DFT-r2SCAN gives an O atom (bonded to 3 In and 1 Zn; 3.13 Å from the defect) at an O vacancy (charge +2; the missing O was bonded to 2 In and 2 Zn; nearest metals Zn at 1.9 Å, Zn at 2.3 Å, In at 2.3 Å, In at 3.0 Å and Zn at 3.3 Å) in low-density a-InGaZnO$_4$ (ρ = 4.75 g/cm³) (remark: such values missed their lab check; a learned potential made the glass; the structure isn't a minimum in HSE06; includes a lasting rearrangement of the glass) a C_Q(¹⁷O) of -3.46 MHz and an electric field gradient asymmetry parameter of 0.12. HSE06 on r2SCAN geometries predicts that an O atom (bonded to 4 Zn at 1.94 to 2.00 Å) (the higher in coupling of 2 such) in Ga-Zn-O in the amorphous phase (Ga:Zn at. ratio 1:2) (defect-free, melt-quenched sample 2) (remark: such values missed their lab check; a learned potential made the glass) has a C_Q(¹⁷O) of 1.91 MHz. DFT-r2SCAN predicts that an O atom (bonded to 4 In; 2.60 Å from the defect) at interstitial H (charge +1; as a hydroxyl; nearest metals In at 2.7 Å, In at 2.7 Å, In at 2.8 Å, In at 2.8 Å and In at 2.9 Å) in In-Ga-Zn oxide (amorphous, 10:1:1 metal atomic ratio) (remark: such values missed their lab check; a learned potential made the glass) has a C_Q(¹⁷O) of -1.72 MHz and an electric field gradient asymmetry parameter of 0.34. LAK on r2SCAN geometries gives an O atom (bonded to 1 Ga and 2 Zn; 3.27 Å from the defect) at interstitial H (charge -1; as H on metal; nearest metals Zn at 1.6 Å, In at 2.1 Å, Ga at 2.4 Å, Ga at 3.1 Å and Ga at 3.2 Å) in In-Ga-Zn oxide (amorphous, 1:3:2 metal atomic ratio) (remark: such values missed their lab check; a learned potential made the glass; usually not the lowest form at this charge; includes a lasting rearrangement of the glass) a C_Q(¹⁷O) of 4.10 MHz. LAK on r2SCAN geometries predicts that an O atom (bonded to 2 In and 1 Zn; to 3 In and 1 Zn without the defect; 2.77 Å from the defect) at an O vacancy holding one H (charge +1; as H on metal; the missing O was bonded to 1 In, 2 Ga and 1 Zn; nearest metals Ga at 1.8 Å, Zn at 2.0 Å, Ga at 2.3 Å, In at 2.6 Å and In at 3.3 Å) in In-Ga-Zn oxide (amorphous, 2:1:3 metal atomic ratio) (remark: such values missed their lab check; a learned potential made the glass) has a C_Q(¹⁷O) of 3.39 MHz. LAK on r2SCAN geometries gives an O atom (bonded to 4 In at 2.16 to 2.22 Å) in amorphous In-Ga-Zn oxide (In:Ga:Zn = 2:1:1) (defect-free, quenched sample 3) (remark: such values missed their lab check; a learned potential made the glass) a C_Q(¹⁷O) of -1.17 MHz. LAK on r2SCAN geometries gives an O atom (bonded to 2 In and 2 Zn; 2.69 Å from the defect) at an O vacancy (charge +2; the missing O was bonded to 1 In and 3 Zn; nearest metals Zn at 2.2 Å, Zn at 2.6 Å, In at 2.7 Å, Zn at 2.7 Å and Zn at 3.3 Å) in In-Ga-Zn oxide (amorphous, 3:1:1 metal atomic ratio) (remark: such values missed their lab check; a learned potential made the glass) a C_Q(¹⁷O) of 4.79 MHz. LAK on r2SCAN geometries gives an O atom (bonded to 2 In and 1 Ga; 3.73 Å from the defect) at interstitial H (charge +1; as a hydroxyl; nearest metals Ga at 2.4 Å, In at 2.6 Å, In at 2.7 Å, In at 3.0 Å and Ga at 3.3 Å) in In-Ga-Zn oxide (amorphous, 2:2:1 metal atomic ratio) (remark: such values missed their lab check; a learned potential made the glass; includes a lasting rearrangement of the glass) a C_Q(¹⁷O) of 4.28 MHz. LAK on r2SCAN geometries gives an O atom (bonded to 2 In and 1 Ga; 3.48 Å from the defect) at interstitial H (charge +1; as a hydroxyl; nearest metals Ga at 2.4 Å, In at 2.5 Å, Ga at 2.5 Å, In at 2.5 Å and In at 2.6 Å) in amorphous In-Ga oxide (In:Ga = 3:1) (remark: such values missed their lab check; a learned potential made the glass; the structure isn't a minimum in HSE06) a C_Q(¹⁷O) of 5.04 MHz. r2SCAN with semicore states predicts that an O atom (bonded to 4 In at 2.08 to 2.26 Å) in amorphous form of In$_2$O$_3$ (defect-free, melt-quenched sample 1) (remark: such values missed their lab check; a learned potential made the glass) has a C_Q(¹⁷O) of 2.00 MHz. HSE06 on r2SCAN geometries gives an O atom (bonded to 2 In and 2 Zn at 1.97 to 2.15 Å) in amorphous In-Ga-Zn oxide (In:Ga:Zn = 5:1:6) (defect-free, quenched sample 2) (remark: such values missed their lab check; a learned potential made the glass; the sign means little, as η is near 1) a C_Q(¹⁷O) of -2.34 MHz. LAK on r2SCAN geometries predicts that an O atom (bonded to 1 In, 1 Ga and 1 Zn at 1.93 to 2.08 Å) in amorphous In-Ga-Zn oxide (In:Ga:Zn = 2:1:2) (defect-free, quenched sample 3) (remark: such values missed their lab check; a learned potential made the glass) has a C_Q(¹⁷O) of 3.23 MHz. HSE06 on r2SCAN geometries predicts that an O atom (of a hydroxyl; neighbours Zn at 2.03 Å (which has 4 O), Zn at 2.17 Å (3 O), In at 2.22 Å (6 O); H at 0.971 Å; 0.97 Å from the defect) at interstitial H (charge -1; as a hydroxyl; nearest metals Zn at 2.3 Å, Zn at 2.4 Å, In at 2.5 Å, Zn at 2.8 Å and Zn at 3.1 Å) in In-Ga-Zn oxide (amorphous, 1:1:2 metal atomic ratio) (remark: such values missed their lab check; a learned potential made the glass; metals trap two of the electrons, and in HSE06 such forms are almost never as stable as charge +1) has a C_Q(¹⁷O) of -5.83 MHz and an electric field gradient asymmetry parameter of 0.44. DFT-r2SCAN predicts that an O atom (bonded to 3 Ga; to 1 In and 2 Ga without the defect; 2.67 Å from the defect) at an O vacancy holding one H (charge -1; as H on metal; the missing O was bonded to 3 Ga; nearest metals Ga at 1.8 Å, Ga at 1.9 Å, Ga at 2.2 Å, Ga at 3.3 Å and Ga at 3.9 Å) in amorphous In-Ga oxide (In:Ga = 1:5) (remark: such values missed their lab check; a learned potential made the glass; metals trap two of the electrons, and in HSE06 such forms are almost never as stable as charge +1) has a C_Q(¹⁷O) of 5.45 MHz and an electric field gradient asymmetry parameter of 0.11. DFT-r2SCAN gives an O atom (bonded to 1 In and 3 Zn; 1.91 Å from the defect) at interstitial H (charge -1; as a hydroxyl; nearest metals Zn at 2.4 Å, Zn at 2.5 Å, Zn at 2.6 Å, Zn at 2.6 Å and Zn at 2.7 Å) in In-Zn-O in the amorphous phase (In:Zn at. ratio 1:3) (remark: such values missed their lab check; a learned potential made the glass; it may ionize in a larger cell; metals trap two of the electrons, and in HSE06 such forms are almost never as stable as charge +1) a C_Q(¹⁷O) of 1.98 MHz and an electric field gradient asymmetry parameter of 0.71. HSE06 on r2SCAN geometries predicts that an O atom (bonded to 1 In, 1 Ga and 1 Zn; 2.67 Å from the defect) at an O vacancy (charge +2; the missing O was bonded to 2 In, 1 Ga and 1 Zn; nearest metals In at 2.0 Å, Zn at 2.3 Å, Ga at 2.3 Å, In at 2.7 Å and In at 3.4 Å) in In-Ga-Zn oxide (amorphous, 4:2:3 metal atomic ratio) (remark: such values missed their lab check; a learned potential made the glass; the structure isn't a minimum in HSE06) has a C_Q(¹⁷O) of -4.49 MHz.